Calculated properties

1. Pnma Rh2Si(010) with 12.4 O atoms per nm², deposited at random and annealed, mean of 2 samples, 80 Å² surface cell: r2SCAN meta-GGA (remark: some of the deposited atoms didn't stay) average interfacial Rh-O bond length (added atoms to substrate) 2.08 angstrom, average interfacial Si-O bond length (added atoms to substrate) 1.66 angstrom
2. face-centered cubic Rh(111) coated with a thin melt-quenched SiO₂ film, layer of 39 atoms per nm², mean of 2 samples, 100 Å² surface cell: r2SCAN meta-GGA (remark: a learned potential made the layer) average interfacial Rh-O bond length (added atoms to substrate) 2.20 angstrom, average interfacial Rh-Si bond length (added atoms to substrate) 2.69 angstrom